Ni/Si-terminated L12 Ni3Si(100) with a flat, clean surface, (1×1) surface cell by LAK + Boltzmann transport (remark: the same calculation in r2SCAN missed its lab check on pure metals) -> diffuse scattering fraction 1 - p (0 for specular scattering) 0.017, dρ/d(1/t) per surface in the thick-film limit 0.52 μΩ cm nm, complement of the specularity parameter, 1 - p, before structural relaxation (0 for specular scattering) 0.005, Δρ·d per surface, thick-film limit, p = 0 30.33 μΩ cm nm
D022 Al3Hf(112) with one adsorbed H atom per cell, 116 Å² surface cell by r2SCAN + Boltzmann transport (remark: this method missed its lab check on pure metals) -> diffuse scattering fraction 1 - p (0 for specular scattering) 0.801, Δρ·d per surface, thick-film limit, averaged over current directions 21.23 μΩ cm nm, surface-scattering contribution to the resistivity–thickness product per surface, thick-film limit, current along [111̄] 24.80 μΩ cm nm, surface-scattering contribution to the resistivity–thickness product per surface, thick-film limit, current along [11̄0] 17.63 μΩ cm nm, diffuse electron scattering cross section per defect 11.2 Å², increase in ρt over the clean surface, normalized to 1 defect per nm² 2.96 μΩ cm nm
single Ti adsorbate per surface cell on the (110) surface of CsCl-type NiAl, 93 Å² surface supercell by PBEsol + Boltzmann transport (remark: the same calculation in r2SCAN missed its lab check on pure metals) -> diffuse scattering fraction 1 - p (0 for specular scattering) 0.555, Δρ·d per surface, thick-film limit, averaged over current directions 7.64 μΩ cm nm, surface-scattering contribution to the resistivity–thickness product per surface, thick-film limit, current along [001] 6.37 μΩ cm nm, surface-scattering contribution to the resistivity–thickness product per surface, thick-film limit, current along [11̄0] 8.90 μΩ cm nm, diffuse electron scattering cross section per defect 33.7 Å², increase in ρt over the clean surface, normalized to 1 defect per nm² 4.64 μΩ cm nm
Si-terminated C54 TiSi2(111) with a flat, clean surface, cut with its top layer 0.33 Å above the next (Ti) layer, primitive surface cell, with a the shortest axis and c the longest by LAK + Boltzmann transport (remark: the same calculation in r2SCAN missed its lab check on pure metals) -> diffuse scattering fraction 1 - p (0 for specular scattering) 0.477, Δρ·d per surface, thick-film limit, averaged over current directions 11.55 μΩ cm nm, surface-scattering contribution to the resistivity–thickness product per surface, thick-film limit, current along [11̄0] 11.93 μΩ cm nm, added resistivity times thickness per surface of a thick film (current perpendicular to [1-10]) 11.17 μΩ cm nm, complement of the specularity parameter, 1 - p, before structural relaxation (0 for specular scattering) 0.488, Δρ·d per surface, thick-film limit, p = 0 24.23 μΩ cm nm
CsCl-type RhAl(110) with one surface Al vacancy per cell, 100 Å² surface supercell by LAK + Boltzmann transport (remark: the same calculation in r2SCAN missed its lab check on pure metals; a wider cell would probably scatter more) -> diffuse scattering fraction 1 - p (0 for specular scattering) 0.291, Δρ·d per surface, thick-film limit, averaged over current directions 8.51 μΩ cm nm, surface-scattering contribution to the resistivity–thickness product per surface, thick-film limit, current along [001] 9.26 μΩ cm nm, surface-scattering contribution to the resistivity–thickness product per surface, thick-film limit, current along [11̄0] 7.93 μΩ cm nm, diffuse electron scattering cross section per defect 19.2 Å², increase in ρt over the clean surface, normalized to 1 defect per nm² 5.61 μΩ cm nm
fcc Ir(111) roughened by a half-monolayer strip of its own atoms between two straight steps, step spacing ≈ 14.1 Å, surface cell area 77 Å² by r2SCAN + Boltzmann transport (remark: this method missed its lab check) -> diffuse scattering fraction 1 - p (0 for specular scattering) 0.731, Δρ·d per surface, thick-film limit, averaged over current directions 4.29 μΩ cm nm, per-surface coefficient of the 1/thickness term in thick-film resistivity along [101̄], parallel to the step edges 3.59 μΩ cm nm, surface-scattering resistivity × thickness per surface of a thick film, for transport across the steps along [12̄1] 5.00 μΩ cm nm
CsCl-type RuSi(110) roughened by a half-monolayer strip of its own atoms between two straight steps, steps about 12.4 Å apart, 72 Å² surface cell by PBEsol + Boltzmann transport (remark: the same calculation in r2SCAN missed its lab check on pure metals) -> diffuse scattering fraction 1 - p (0 for specular scattering) 0.462, Δρ·d per surface, thick-film limit, averaged over current directions 14.33 μΩ cm nm, per-surface coefficient of the 1/thickness term in thick-film resistivity along [001], parallel to the step edges 8.54 μΩ cm nm, surface-scattering resistivity × thickness per surface of a thick film, for transport across the steps along [11̄0] 19.99 μΩ cm nm
single F adsorbate per surface cell on the (010) surface of MnP-type RhSi, 142 Å² surface supercell by r2SCAN + Boltzmann transport (remark: this method missed its lab check on pure metals) -> diffuse scattering fraction 1 - p (0 for specular scattering) 0.723, Δρ·d per surface, thick-film limit, averaged over current directions 143.93 μΩ cm nm, surface-scattering contribution to the resistivity–thickness product per surface, thick-film limit, current along [100] 238.54 μΩ cm nm, surface-scattering contribution to the resistivity–thickness product per surface, thick-film limit, current along [001] 49.28 μΩ cm nm, diffuse electron scattering cross section per defect -1.2 Å², increase in ρt over the clean surface, normalized to 1 defect per nm² -2.32 μΩ cm nm